Relaxed structures from a DFT study of an ordered monolayer of the phosphonic acid C12H27O3P (R-PO(OH)2 → RPO3* + H2, R = dodecyl) on bare Pt(111)

They can include metastable forms, forms that only their symmetry keeps from distorting, and reference structures, such as a clean host or a free molecule. Many lattices were held, and may come from another functional. Learned potentials proposed many of the starting structures, and made any amorphous part.

A slab (12 C, 25 H, 3 O, 1 P and 12 Pt atoms), relaxed in rev-vdW-DF2 with the first 6 atoms held:
53
Lattice="-4.1634 2.4037 0 0 -4.8075 0 0 0 42" pbc="T T F"
Pt 0 -3.205 1
Pt -1.388 -0.801 1
Pt -2.776 1.603 1
Pt -2.776 -1.603 3.266
Pt 0 -1.603 3.266
Pt -1.388 0.801 3.266
Pt -1.386 -2.406 5.522
Pt 0 -4.806 5.571
Pt -2.777 -0.002 5.569
Pt -1.388 -0.786 7.83
Pt -2.789 1.595 7.834
Pt -4.151 -0.809 7.855
O -2.687 -3.151 9.889
O -0.11 -3.145 9.934
O -1.4 -0.915 9.879
P -1.406 -2.398 10.355
C -1.509 -2.319 12.149
H -0.308 -0.527 12.236
H -2.51 -1.893 12.336
H -1.516 -3.351 12.54
C -0.437 -1.457 12.818
H -3.625 0.427 12.778
C -0.82 -1.129 14.263
H -1.814 -0.639 14.263
H -3.84 -1.706 14.399
H -0.952 -2.067 14.836
H -3.003 1.683 15.038
C -3.993 2.178 14.99
H -1.277 0.644 16.338
C -0.286 0.152 16.399
H -3.315 -0.418 16.532
H -0.446 -0.767 16.995
C -3.483 -1.331 17.136
H -2.494 -1.823 17.216
H -0.793 -2.845 18.446
C -3.969 -0.936 18.529
H -2.828 0.896 18.681
H -4.143 -1.849 19.13
C -3.009 -0.018 19.279
H -2.025 -0.518 19.368
H -0.326 -1.529 20.578
C -3.508 0.37 20.67
H -2.36 -2.614 20.854
H -3.698 -0.547 21.259
C -2.55 1.274 21.44
H -1.569 0.77 21.533
H -4.029 2.176 22.731
C -3.06 1.652 22.831
H -1.864 -1.35 23.068
H -3.272 0.732 23.403
C -2.084 -2.282 23.612
H -1.127 -2.805 23.77
H -2.482 -2.008 24.602

A slab (12 C, 25 H, 3 O, 1 P and 12 Pt atoms), relaxed in rev-vdW-DF2 with the first 6 atoms held:
53
Lattice="-4.1634 2.4037 0 0 -4.8075 0 0 0 42" pbc="T T F"
Pt 0 -3.205 1
Pt -1.388 -0.801 1
Pt -2.776 1.603 1
Pt -2.776 -1.603 3.266
Pt 0 -1.603 3.266
Pt -1.388 0.801 3.266
Pt -1.391 -2.397 5.553
Pt -2.783 -0.002 5.553
Pt -4.155 2.398 5.555
Pt -4.162 -0.791 7.829
Pt -1.398 -0.811 7.832
Pt -2.796 1.613 7.854
O -0.099 -3.268 9.879
O -1.393 -0.693 9.888
O -2.677 1.541 9.932
P -1.381 0.792 10.354
C -1.266 -4.063 12.148
H -0.312 -2.128 12.241
H -0.394 0.094 12.338
H -2.155 0.22 12.538
C -1.061 -2.701 12.817
H -1.997 -2.116 12.766
C -0.6 -2.868 14.267
H -3.839 -1.076 14.275
H -3.764 1.445 14.419
H -1.349 -3.456 14.832
C -0.328 -1.559 15
H -1.255 -0.956 15.041
H -3.027 0.027 16.363
C -3.951 0.635 16.415
H -2.946 -2.264 16.563
H -0.508 -2.37 17.002
H -0.416 0.131 17.232
C -3.653 1.934 17.159
H -2.151 1.112 18.481
C -3.079 1.711 18.557
H -2.074 -1.188 18.719
H -3.783 1.098 19.151
C -2.777 -1.804 19.312
H -3.705 -1.205 19.395
H -1.268 -2.633 20.62
C -2.2 -2.041 20.706
H -1.209 -0.128 20.9
H -2.899 -2.669 21.29
C -1.91 -0.758 21.48
H -2.842 -0.167 21.566
H -0.394 -1.579 22.783
C -1.337 -1.008 22.876
H -0.384 -3.872 23.12
H -2.029 -1.656 23.442
C -1.08 0.275 23.66
H -2.016 0.838 23.815
H -0.648 0.068 24.652

A slab (12 C, 25 H, 3 O, 1 P and 12 Pt atoms), relaxed in rev-vdW-DF2 with the first 6 atoms held:
53
Lattice="-4.1634 2.4037 0 0 -4.8075 0 0 0 42" pbc="T T F"
Pt 0 -3.205 1
Pt -1.388 -0.801 1
Pt -2.776 1.603 1
Pt -2.776 -1.603 3.266
Pt 0 -1.603 3.266
Pt -1.388 0.801 3.266
Pt -1.38 -2.408 5.554
Pt -2.771 0.011 5.555
Pt -0.003 -0.005 5.555
Pt -4.16 -0.801 7.826
Pt -1.364 -0.801 7.839
Pt -2.763 1.585 7.853
O -2.773 -3.084 9.93
O -4.058 -0.851 9.872
O -1.48 -0.857 9.899
P -2.774 -1.589 10.36
C -2.851 -1.498 12.165
H -1.738 0.353 12.215
H -3.866 -1.123 12.377
H -2.794 -2.522 12.569
H -0.811 -1.048 12.751
C -1.81 -0.577 12.807
C -2.18 -0.258 14.257
H -3.176 0.227 14.269
H -1.035 -3.235 14.395
H -2.3 -1.199 14.828
H -0.196 -4.659 15.023
C -1.185 0.645 14.981
H -2.628 1.504 16.341
C -1.638 -3.797 16.395
H -0.492 -1.968 16.556
H -1.797 0.084 16.98
C -0.668 -2.889 17.145
H -3.847 -0.985 17.225
C -1.163 -2.511 18.541
H -2.148 -2.011 18.455
H -0.025 -0.682 18.728
H -1.348 -3.433 19.126
C -0.209 -1.604 19.313
H -3.387 0.302 19.405
H -1.706 -0.73 20.607
C -0.723 -1.233 20.703
H -3.742 -1.812 20.919
H -0.916 -2.157 21.28
C -3.937 2.068 21.493
H -2.957 1.563 21.59
H -1.27 0.547 22.775
C -0.3 0.025 22.882
H -3.278 -0.571 23.161
H -0.518 -0.903 23.439
C -3.505 -1.51 23.691
H -2.548 -2.029 23.865
H -3.928 -1.249 24.674

A slab (24 C, 50 H, 6 O, 2 P and 28 Pt atoms), relaxed in rev-vdW-DF2 with the first 14 atoms held:
110
Lattice="-9.7146 -2.4037 0 0 -4.8075 0 0 0 42" pbc="T T F"
Pt -6.939 -5.609 1
Pt -4.163 -5.609 1
Pt -8.327 -3.205 1
Pt -5.551 -3.205 1
Pt -2.776 -3.205 1
Pt 0 -3.205 1
Pt -1.388 -0.801 1
Pt -8.327 -6.41 3.266
Pt -6.939 -4.006 3.266
Pt -4.163 -4.006 3.266
Pt -1.388 -4.006 3.266
Pt -5.551 -1.603 3.266
Pt -2.776 -1.603 3.266
Pt 0 -1.603 3.266
Pt -8.323 -4.802 5.541
Pt -2.787 -4.808 5.528
Pt -9.69 -2.399 5.549
Pt -4.169 -2.408 5.523
Pt -1.381 -2.425 5.533
Pt -5.565 -4.807 5.586
Pt -6.935 -2.401 5.602
Pt -4.138 -5.594 7.8
Pt -2.731 -3.217 7.822
Pt -1.379 -0.81 7.774
Pt -6.927 -5.619 7.883
Pt -8.346 -3.191 7.867
Pt -5.566 -3.214 7.867
Pt -0.023 -3.212 7.861
O -4.082 -5.725 9.84
O -9.672 -5.555 9.947
O -7.077 -5.54 9.947
O -8.407 -3.325 9.937
O -5.393 -3.141 9.935
O -2.802 -3.149 9.895
P -4.091 -2.396 10.341
P -8.379 -4.814 10.403
H -2.738 -5.293 11.838
C -4.01 -2.222 12.122
C -8.377 -4.779 12.212
H -7.113 -3.027 12.281
H -1.873 -1.941 12.33
H -4.952 -1.73 12.421
H -9.337 -4.314 12.5
C -2.797 -1.362 12.509
H -8.403 -5.827 12.563
H -6.255 -4.531 12.591
H -3.985 -3.219 12.592
C -7.197 -3.995 12.808
H -1.715 -3.897 13.635
C -2.868 -0.891 13.957
H -3.834 -5.178 14.122
H -0.759 -0.468 14.185
C -1.727 -4.758 14.332
C -7.343 -3.753 14.318
H -6.16 -1.948 14.309
H -8.313 -3.254 14.512
H -2.878 -1.759 14.643
H -5.245 -3.395 14.737
H -7.389 -4.721 14.856
C -6.217 -2.887 14.893
H -0.685 -2.442 15.495
C -1.828 -4.262 15.77
H -2.803 -3.754 15.912
H -9.442 -6.226 16.038
H -5.201 -5.519 16.221
C -0.702 -3.315 16.176
C -6.364 -2.529 16.374
H -1.843 -5.129 16.458
H -7.339 -2.029 16.538
H -4.265 -2.12 16.723
C -5.239 -1.612 16.866
H -6.391 -3.451 16.987
H -9.391 -3.424 17.398
C -0.831 -2.84 17.62
H -1.808 -2.332 17.75
H -8.45 -4.817 17.938
C -9.425 -4.307 18.065
H -4.211 -4.16 18.108
C -5.366 -5.982 18.327
H -0.863 -3.719 18.293
H -6.34 -5.475 18.476
H -3.263 -5.555 18.631
C -4.238 -5.046 18.773
H -5.388 -2.066 18.982
H -8.409 -6.845 19.327
C -9.578 -3.851 19.514
H -0.839 -0.935 19.631
H -7.485 -3.439 19.871
C -8.46 -2.925 19.988
H -3.186 -2.776 20.02
H -9.626 -4.738 20.174
C -4.36 -4.588 20.227
H -5.328 -4.068 20.367
H -2.256 -4.182 20.542
C -3.226 -3.666 20.679
H -4.398 -5.473 20.89
H -7.421 -5.464 21.263
C -8.626 -2.469 21.438
H -9.599 -6.761 21.542
C -7.499 -6.357 21.905
H -6.527 -2.069 21.864
H -2.141 -1.411 21.945
H -8.684 -3.356 22.096
C -3.357 -3.215 22.135
H -4.323 -2.693 22.266
H -1.247 -2.826 22.538
C -2.217 -2.304 22.588
H -3.405 -4.106 22.788
H -7.653 -6.016 22.941
H -2.357 -1.962 23.625

A slab (24 C, 50 H, 6 O, 2 P and 28 Pt atoms), relaxed in rev-vdW-DF2 with the first 14 atoms held:
110
Lattice="-9.7146 -2.4037 0 0 -4.8075 0 0 0 42" pbc="T T F"
Pt -6.939 -5.609 1
Pt -4.163 -5.609 1
Pt -8.327 -3.205 1
Pt -5.551 -3.205 1
Pt -2.776 -3.205 1
Pt 0 -3.205 1
Pt -1.388 -0.801 1
Pt -8.327 -6.41 3.266
Pt -6.939 -4.006 3.266
Pt -4.163 -4.006 3.266
Pt -1.388 -4.006 3.266
Pt -5.551 -1.603 3.266
Pt -2.776 -1.603 3.266
Pt 0 -1.603 3.266
Pt -8.308 -4.796 5.532
Pt -2.78 -4.796 5.549
Pt -9.709 -2.422 5.544
Pt -1.399 -2.397 5.513
Pt -5.54 -4.804 5.586
Pt -6.942 -2.385 5.575
Pt -4.19 -2.401 5.572
Pt -2.767 -3.204 7.797
Pt -0.007 -3.175 7.769
Pt -1.363 -0.769 7.827
Pt -6.977 -5.607 7.865
Pt -4.196 -5.575 7.871
Pt -8.371 -3.172 7.873
Pt -5.561 -3.175 7.885
O -2.702 -3.095 9.839
O -4.013 -5.679 9.939
O -7.028 -5.488 9.934
O -5.702 -3.271 9.95
O -1.42 -0.867 9.896
O -8.298 -3.262 9.956
P -2.711 -1.617 10.342
P -7.001 -4.001 10.406
H -1.353 -3.526 11.838
C -2.625 -1.791 12.123
C -7 -4.048 12.214
H -5.732 -5.798 12.276
H -0.488 -2.071 12.329
H -3.567 -2.281 12.425
H -7.959 -4.519 12.496
C -1.412 -2.65 12.509
H -4.877 -4.293 12.591
H -7.03 -3.003 12.574
H -2.6 -0.793 12.592
C -5.818 -4.832 12.807
H -0.324 -0.112 13.635
C -1.481 -3.121 13.957
H -2.446 -3.642 14.123
H -9.086 -5.944 14.185
C -5.963 -5.078 14.315
C -0.339 -4.059 14.332
H -4.772 -2.07 14.307
H -6.93 -5.583 14.507
H -1.491 -2.252 14.643
H -3.864 -5.425 14.733
C -4.834 -5.937 14.89
H -6.016 -4.111 14.855
H -9.004 -3.969 15.494
C -0.438 -4.557 15.77
H -1.411 -5.068 15.911
H -8.051 -2.585 16.038
H -3.802 -3.295 16.226
C -9.024 -3.096 16.175
C -4.979 -1.486 16.372
H -0.457 -3.69 16.458
H -5.95 -1.994 16.534
H -2.878 -1.877 16.725
C -3.848 -2.393 16.868
H -5.015 -5.37 16.982
H -7.99 -5.387 17.395
C -9.15 -3.572 17.62
H -0.41 -1.681 17.75
H -7.053 -3.99 17.931
H -2.804 -4.636 18.124
C -8.026 -4.503 18.062
C -3.976 -2.825 18.329
H -9.185 -2.693 18.293
H -4.945 -3.342 18.477
H -1.871 -3.229 18.641
C -2.841 -3.746 18.783
H -4.01 -1.931 18.981
H -7 -1.964 19.325
C -8.17 -4.959 19.512
H -9.143 -5.475 19.635
H -6.073 -5.365 19.85
C -7.046 -5.88 19.98
H -1.791 -1.202 20.037
C -2.962 -4.198 20.239
H -8.218 -4.072 20.171
H -3.931 -4.716 20.382
H -0.858 -4.603 20.55
C -1.829 -5.118 20.693
H -2.999 -3.309 20.898
H -5.993 -3.332 21.259
C -7.195 -6.326 21.435
H -8.166 -2.034 21.554
H -5.09 -1.916 21.834
C -6.062 -2.434 21.895
H -0.738 -2.56 21.96
H -7.245 -5.435 22.087
C -1.954 -0.756 22.151
H -2.918 -1.28 22.287
H -9.555 -3.546 22.539
C -0.809 -1.665 22.6
H -2 -4.672 22.802
H -6.199 -2.766 22.936
H -0.941 -2.002 23.639

A slab (24 C, 50 H, 6 O, 2 P and 28 Pt atoms), relaxed in rev-vdW-DF2 with the first 14 atoms held:
110
Lattice="-9.7146 -2.4037 0 0 -4.8075 0 0 0 42" pbc="T T F"
Pt -6.939 -5.609 1
Pt -4.163 -5.609 1
Pt -8.327 -3.205 1
Pt -5.551 -3.205 1
Pt -2.776 -3.205 1
Pt 0 -3.205 1
Pt -1.388 -0.801 1
Pt -8.327 -6.41 3.266
Pt -6.939 -4.006 3.266
Pt -4.163 -4.006 3.266
Pt -1.388 -4.006 3.266
Pt -5.551 -1.603 3.266
Pt -2.776 -1.603 3.266
Pt 0 -1.603 3.266
Pt -5.57 -4.802 5.541
Pt -2.763 -4.802 5.526
Pt -6.935 -2.4 5.531
Pt -4.16 -2.425 5.537
Pt -9.7 -7.207 5.569
Pt -8.335 -4.812 5.597
Pt -1.384 -2.387 5.562
Pt -6.916 -5.598 7.849
Pt -4.166 -5.612 7.774
Pt -8.344 -3.207 7.843
Pt -5.517 -3.22 7.848
Pt -2.811 -3.195 7.844
Pt -1.418 -0.818 7.838
Pt -9.705 -5.598 7.879
O -6.851 -5.748 9.916
O -2.756 -3.262 9.918
O -8.173 -3.162 9.885
O -5.581 -3.168 9.931
O -0.162 -3.247 9.947
O -1.466 -0.673 9.898
P -1.458 -3.995 10.373
P -6.882 -2.432 10.369
H -8.153 -4.254 12.149
H -2.874 -0.948 12.077
C -1.5 -4.081 12.17
C -6.997 -2.426 12.162
H -7.777 -6.483 12.379
H -0.577 -4.613 12.468
H -3.645 -4.219 12.482
H -1.443 -3.054 12.572
H -6.047 -2.036 12.569
C -2.744 -4.832 12.673
H -6.5 -4.449 12.755
C -7.377 -3.778 12.777
H -3.943 -2.101 14.021
H -9.028 -5.446 14.22
C -2.634 -5.193 14.155
C -7.896 -3.607 14.206
H -8.764 -2.92 14.186
H -1.701 -0.964 14.315
H -4.753 -5.428 14.559
C -3.818 -1.207 14.666
H -2.529 -4.272 14.763
H -7.13 -3.104 14.826
C -8.318 -4.909 14.879
H -7.44 -5.573 14.989
H -4.952 -3.379 15.974
C -3.654 -1.654 16.119
H -0.145 -1.637 16.117
C -8.971 -4.689 16.242
H -2.713 -2.232 16.215
H -0.351 -4.151 16.279
C -4.819 -2.498 16.634
H -5.758 -1.914 16.556
H -3.53 -5.571 16.767
C -9.389 -5.979 16.942
H -8.278 -4.127 16.896
H -8.499 -6.62 17.096
H -5.982 -4.664 17.929
H -3.709 -3.576 18.147
C -4.636 -2.973 18.075
H -1.259 -2.7 18.125
C -0.364 -3.332 18.283
H -1.454 -0.393 18.364
H -6.74 -3.183 18.534
C -5.816 -3.793 18.596
H -4.479 -2.096 18.735
H -9.407 -5.148 18.936
C -0.775 -4.61 19.01
H -9.596 -2.84 19.169
H -7.016 -5.943 19.888
C -5.631 -4.284 20.031
H -4.716 -4.906 20.09
H -2.348 -3.713 20.193
C -1.45 -4.34 20.354
H -7.733 -4.452 20.515
H -2.544 -1.394 20.497
C -6.822 -5.082 20.56
H -5.449 -3.415 20.694
H -0.771 -3.736 20.983
C -1.849 -0.793 21.116
H -0.956 -1.429 21.268
H -8.07 -2.416 21.855
C -6.628 -5.59 21.988
H -5.725 -1.419 22.024
H -3.383 -4.66 22.307
C -7.832 -6.371 22.515
C -2.499 -5.302 22.466
H -8.728 -5.73 22.564
H -3.607 -2.362 22.642
H -6.421 -4.731 22.655
H -1.798 -4.707 23.079
C -2.909 -1.747 23.233
H -2.035 -2.376 23.465
H -7.649 -1.961 23.525
H -3.406 -1.498 24.183

A slab (12 C, 25 H, 3 O, 1 P and 16 Pt atoms), relaxed in rev-vdW-DF2 with the first 8 atoms held:
57
Lattice="-5.5512 0 0 0 -4.8075 0 0 0 42" pbc="T T F"
Pt -2.776 -3.205 1
Pt 0 -3.205 1
Pt -4.163 -0.801 1
Pt -1.388 -0.801 1
Pt -4.163 -4.006 3.266
Pt -1.388 -4.006 3.266
Pt -2.776 -1.603 3.266
Pt 0 -1.603 3.266
Pt -2.768 -0.008 5.538
Pt -0.006 -0.005 5.541
Pt -4.165 -2.441 5.569
Pt -1.385 -2.4 5.569
Pt -4.16 -0.798 7.796
Pt -1.382 -0.837 7.839
Pt -5.514 -3.202 7.894
Pt -2.799 -3.201 7.869
O -2.688 -3.294 9.935
O -1.392 -0.712 9.9
O -0.085 -3.308 9.985
P -1.397 -4.039 10.394
H -3.121 -0.79 11.864
C -1.504 -4.178 12.185
H -3.642 -4.042 12.517
H -0.656 -0.01 12.49
H -1.355 -3.182 12.636
C -2.85 -0.002 12.591
H -4.56 -1.837 13.592
H -2.061 -1.421 14.016
C -2.821 -0.616 13.991
C -4.178 -1.188 14.406
H -4.907 -0.36 14.508
H -2.49 -4.672 14.734
H -0.396 -3.106 15.32
H -3.436 -2.839 15.59
C -4.134 -1.988 15.708
C -5.503 -2.511 16.144
H -0.638 -1.656 16.305
H -3.709 -1.359 16.515
H -1.745 -4.439 17.054
H -4.783 -4.233 17.24
C -5.45 -3.366 17.41
C -1.269 -3.861 17.872
H -1.933 -2.992 18.051
H -4.979 -2.781 18.225
H -3.062 -0.988 18.794
H -0.554 -0.79 18.948
C -1.211 -4.724 19.131
C -2.582 -0.401 19.603
H -3.241 -4.336 19.773
H -0.726 -4.15 19.946
H -4.401 -2.323 20.557
H -1.871 -2.123 20.702
C -2.527 -1.249 20.875
C -3.905 -1.72 21.338
H -4.565 -0.864 21.557
H -2.045 -0.662 21.68
H -3.841 -2.338 22.247

A slab (12 C, 25 H, 3 O, 1 P and 16 Pt atoms), relaxed in rev-vdW-DF2 with the first 8 atoms held:
57
Lattice="2.7756 4.8075 0 -2.7756 4.8075 0 0 0 42" pbc="T T F"
Pt 0 1.603 1
Pt -1.388 4.006 1
Pt 1.388 4.006 1
Pt 0 6.41 1
Pt 0 3.205 3.266
Pt -1.388 5.609 3.266
Pt 1.388 5.609 3.266
Pt 0 8.012 3.266
Pt 1.383 2.397 5.543
Pt 2.761 4.791 5.537
Pt 1.368 7.206 5.541
Pt -0.012 4.801 5.593
Pt -0.027 1.579 7.773
Pt -1.403 3.994 7.862
Pt 1.34 3.99 7.875
Pt -0.024 6.364 7.896
O 1.439 3.906 9.945
O -1.526 3.954 9.918
O -0.005 6.505 9.991
P -0.026 8.005 10.408
H 0.119 0.69 11.89
C 0.047 8.152 12.2
H -1.699 3.056 12.472
C 2.52 4.787 12.65
H 1.425 4.935 12.688
H -0.636 7.416 12.658
H 0.18 2.447 13.693
H -1.285 5.047 13.885
C -2.386 5.121 13.996
C 0.026 1.708 14.506
H 1.719 6.553 14.743
H 0.11 9.172 14.754
H 0.564 4.266 15.427
H -0.862 6.928 15.472
C 0.835 2.139 15.728
C 0.464 3.528 16.247
H 0.708 1.396 16.539
H -0.607 3.541 16.533
H -0.394 8.781 17.144
H 1.018 6.103 17.159
C 1.313 3.975 17.437
C 0.938 5.357 17.974
H 1.226 3.229 18.251
H -0.129 5.356 18.275
H 0.088 1 18.851
H -1.284 3.121 18.897
C 1.798 5.8 19.157
C -1.354 2.368 19.706
H 1.724 5.049 19.966
H 0.358 7.167 20.018
H 0.573 2.821 20.576
H -0.805 4.958 20.645
C -0.489 2.811 20.887
C -0.881 4.186 21.429
H -0.561 2.057 21.693
H -1.924 4.186 21.788
H -0.237 4.494 22.268

A slab (12 C, 25 H, 3 O, 1 P and 16 Pt atoms), relaxed in rev-vdW-DF2 with the first 8 atoms held:
57
Lattice="-5.5512 0 0 0 -4.8075 0 0 0 42" pbc="T T F"
Pt -2.776 -3.205 1
Pt 0 -3.205 1
Pt -4.163 -0.801 1
Pt -1.388 -0.801 1
Pt -4.163 -4.006 3.266
Pt -1.388 -4.006 3.266
Pt -2.776 -1.603 3.266
Pt 0 -1.603 3.266
Pt -2.768 -0.024 5.539
Pt -4.149 -2.427 5.558
Pt -1.391 -2.425 5.565
Pt -5.548 -0.05 5.551
Pt -5.535 -3.288 7.807
Pt -2.757 -3.261 7.838
Pt -4.173 -0.889 7.863
Pt -1.342 -0.884 7.89
O -2.775 -3.373 9.898
O -4.07 -0.793 9.929
O -1.464 -0.775 9.984
P -2.778 -0.049 10.392
H -4.558 -3.361 11.836
C -2.89 -4.716 12.181
H -2.058 -4.055 12.483
H -5.019 -0.104 12.544
C -4.252 -4.117 12.583
H -2.715 -0.899 12.636
H -0.456 -2.307 13.551
H -3.492 -2.626 13.949
C -4.224 -3.457 13.961
C -0.042 -2.918 14.379
H -0.743 -3.766 14.516
H -3.856 -4.172 14.724
H -1.859 -1.027 15.271
H -4.887 -1.208 15.497
C -0.004 -2.078 15.654
C -1.381 -1.585 16.102
H -2.037 -2.456 16.298
H -5.094 -2.667 16.471
H -3.211 -4.489 17.005
H -0.69 -4.621 17.136
C -1.327 -0.696 17.344
C -2.701 -0.229 17.824
H -3.337 -1.111 18.037
H -0.821 -1.244 18.163
H -4.526 -3.132 18.745
H -2.009 -3.258 18.848
C -2.639 -4.144 19.064
C -4.012 -3.685 19.556
H -4.643 -4.571 19.763
H -2.121 -4.687 19.88
H -0.317 -1.801 20.509
H -3.328 -1.916 20.597
C -3.952 -2.805 20.806
C -5.334 -2.366 21.292
H -3.433 -3.357 21.613
H -0.408 -3.237 21.55
H -5.269 -1.722 22.183
